We ran SevenNet-0 (machine-learned potential) on D019 Ni3Sn and found that its formation enthalpy is -0.2 eV atom⁻¹. In experiments on it, the formation enthalpy is -97.3 kJ/mol (298 K).
When RuCo2Ni2Al5 in R3m, No. 160 is calculated with PBEsol, the formation enthalpy is -0.6 eV atom⁻¹.
We ran r2SCAN on Ca3CdO4 in Pmmm, No. 47 and found that its formation enthalpy is -2.8 eV atom⁻¹.
When CuAgCdPbSe2Te2 in P1 is calculated with PET-MAD-S 1.6 (machine-learned potential), the formation enthalpy is -0.3 eV atom⁻¹.
We ran r2SCAN on NaIn3As2Se2 in P-4m2 and found that its formation enthalpy is -0.7 eV atom⁻¹.
When FePtF6 in P-31c, No. 163 is calculated with r2SCAN+rVV10 (remark: doubtful: it includes the strain energy of another functional's geometry), the formation enthalpy is -1.9 eV atom⁻¹.
When Sb3Se4 in P63/m, No. 176 is calculated with r2SCAN+SOC (remark: doubtful: it includes the strain energy of another functional's geometry), the formation enthalpy is -0.1 eV atom⁻¹.
When PbO2 in I41/amd, No. 141 is calculated with SevenNet-l3i5 (machine-learned potential), the formation enthalpy is -0.8 eV atom⁻¹. Experimentally, PbO2 (rutile, P42/mnm) has a formation enthalpy of -277 kJ/mol (298 K).
When Fe9Al2Zn in P-3m1 is calculated with HSE06 (remark: doubtful), the formation enthalpy is -0.1 eV atom⁻¹.
When ScCdIn2 in P4/mmm, No. 123 is calculated with PBEsol, the formation enthalpy is -0.4 eV atom⁻¹.
When TaWZrS6 in Cm is calculated with PET-MAD-S 1.6 (machine-learned potential) (remark: doubtful: it includes the strain energy of another functional's geometry), the formation enthalpy is -1.2 eV atom⁻¹.
When Re2Sn3Te10 in P-3m1 is calculated with LAK (remark: doubtful: it includes the strain energy of another functional's geometry), the formation enthalpy is 0.2 eV atom⁻¹.